We ran r2SCAN meta-GGA on InCuNa₂F₇ (No. 74) and found that its formation energy is -2.62 eV per atom.